Computed values

The solute Mn on the (111) surface of Cu (Fm-3m) (unreconstructed, with the B step (close-packed, with a triangular microfacet), on the vicinal (332) surface with terraces 11.7 Å wide, one Mn per 7.6 Å of step, with Mn in place of a top-layer Cu atom in the terrace's middle) was studied in GGA-PBEsol (remark: converged only to about 0.04 eV), where its change in the work function from the clean surface's equals 0.02 eV.